Computed values

elementary step cyclo[C(CH2CH3)(O)CHCCHCH]* + O* -> cyclo[C(CH2CH3)(O)CHCCCH]* + OH* on the Ir(100) surface
functional: rev-vdW-DF2
remark: not checked against measurements
reaction energy (each species adsorbed separately): -0.11 eV

hydroxylated monoclinic ZrO2(-111), with 4.5 bridging OH per nm², reaction O-H* + Zr(OtBu)4 → O-Zr(OtBu)3* + tBuOH (first ligand exchange), 1.33 nm² cell
functional: r2SCAN+rVV10
length of the new Zr-O bond in the product: 2.01 Å